[DFT (PBEsol)] wurtzite AlAs (space group P63mc), (11-20) surface, 16.2 Å film: ionisation energy = 5.35 eV [observed: AlAs (F-43m): ionisation energy = 6 eV]
[DFT (PBE)] akimotoite (MgSiO3) (space group No. 148), (10-11) surface, d_slab = 8.0 Å: ionisation energy = 5.49 eV
[DFT (PBE)] wurtzite AlSb (space group P63mc), (11-20) surface, 8.8 Å film: ionisation energy = 5.05 eV [observed: AlSb (F-43m): ionisation energy = 5.2 eV]
[DFT-LDA] Sn3S2Se4 (space group No. 8), free-standing 2D crystal, 2-layer stack (remark: doubtful): ionisation energy = 5.98 eV
[PBE0@PBE] BaCdAsF (space group P4/nmm), (100) surface, 8.8 Å film: ionisation energy = 4.24 eV
[rev-vdW-DF2] quartz-type GeO2(0001) surface, d_slab = 9.6 Å: ionisation energy = 8.34 eV
[WC] YAlO3(11-20) surface (space group No. 167), d_slab = 5.3 Å: ionisation energy = 6.19 eV
[DFT (PBE)] ordered Ge0.5Si0.5O2(010) surface (space group No. 14), d_slab = 8.6 Å: ionisation energy = 8.60 eV
[PBE+D3(BJ)] PbO (space group Pmn21), sheet, 2 layers: ionisation energy = 4.61 eV
[DFT-LDA] ordered In0.2Al0.8Sb(11-20) surface (space group No. 160), d_slab = 4.4 Å: ionisation energy = 5.26 eV
[DFT-LDA] MoSSe (space group No. 186), free-standing 2D crystal, 2-layer stack (remark: doubtful): ionisation energy = 6.05 eV
[HSE06 hybrid DFT] Ga8Te3SeS4, sheet (remark: doubtful): ionisation energy = 6.12 eV
[DFT (PBEsol)] ordered Sc0.8Al0.2N(110) surface (space group No. 139), d_slab = 6.6 Å: ionisation energy = 3.59 eV
[PBEsol0] Mg2ZnO3(001) surface (space group No. 71), d_slab = 9.1 Å: ionisation energy = 5.73 eV
[HSE06@PBE] Ta2O5(010) surface (space group No. 59), d_slab = 6.6 Å: ionisation energy = 6.86 eV
[DFT (PBE)] CaCd2P2(11-20) surface (space group No. 164), d_slab = 8.5 Å: ionisation energy = 4.31 eV